Computed values

Within r2SCAN+rVV10, B1 H4 K1 O4 (space group #88) is found to have a mean atomic volume of 9.1 A^3/atom.